Computed values

| Compound | Method | Remark | Thermochemical threshold energy at 0 K [eV] |
|---|---|---|---|
| the gas-phase ion-pair formation e⁻ + MnCp(CO)2(NH3) → MnCp(CO)(NH3)⁻ (as loosely held pieces) + CO⁺ + e⁻ | PBE0-D3(BJ)//ωB97X-D3(BJ) | not checked against measurements; the double hybrid and the other functionals disagree | 15.09 |
| the gas-phase dissociative ionization e⁻ + InBr3(OMe2) → InBr2(OMe2)⁺ + Br + 2 e⁻ | CCSD(T)//ωB97X-D3(BJ) | not checked against measurements | 10.18 |
| the gas-phase ion-pair formation e⁻ + Mo(EtCp) → Mo⁺ + EtCp⁻ + e⁻ | CCSD(T)//ωB97X-D3(BJ) | not checked against measurements | 7.66 |
| the gas-phase dissociative ionization e⁻ + MoCl5(SH) → MoCl4(SH)⁺ (as loosely held pieces) + Cl + 2 e⁻ | CCSD(T)//ωB97X-D3(BJ) | not checked against measurements; some of this molecule's thresholds have a large triples correction | 9.14 |
| the gas-phase ion-pair formation e⁻ + YCl3(NMe3) → YCl2(NMe3)⁺ + Cl⁻ + e⁻ | ωB97M-V//ωB97X-D3(BJ) | not checked against measurements | 7.53 |
| reaction LaCl2(NiPr2)(g) + e⁻ → LaCl(NiPr2)⁻(g) + Cl(g) | ωB97M-V//ωB97X-D3(BJ) | not checked against measurements | 4.68 |
| gas-phase ion-pair formation e⁻ + NiCl2(NHMe2) → NiCl(NHMe2)⁺ + Cl⁻ + e⁻ | CCSD(T)//ωB97X-D3(BJ) | not checked against measurements | 7.47 |
| gas-phase ion-pair formation e⁻ + Se(NHMe)(NEtMe) → Se(NHMe)⁻ + NEtMe⁺ (rearranged) + e⁻ | PBE0-D3(BJ)//ωB97X-D3(BJ) | not checked against measurements | 5.76 |
| the gas-phase dissociative ionization e⁻ + SbCl2(SMe) → SbCl2 + SMe⁺ (rearranged) + 2 e⁻ | ωB97M-V//ωB97X-D3(BJ) | not checked against measurements | 10.35 |
| gas-phase ion-pair formation e⁻ + SbCl2(NEtMe) → SbCl2⁻ + NEtMe⁺ (rearranged) + e⁻ | CCSD(T)//ωB97X-D3(BJ) | not checked against measurements; a ground state's spin is unsure | 5.80 |
| the gas-phase ion-pair formation e⁻ + V(NMe2)4 → V(NMe2)3⁻ + NMe2⁺ (rearranged) + e⁻ | ωB97M-V//ωB97X-D3(BJ) | not checked against measurements | 8.00 |
| gas-phase dissociative ionization e⁻ + Y(NH2)(NEtMe)2 → Y(NEtMe)2⁺ (rearranged) + NH2 + 2 e⁻ | PBE0-D3(BJ)//ωB97X-D3(BJ) | not checked against measurements | 8.85 |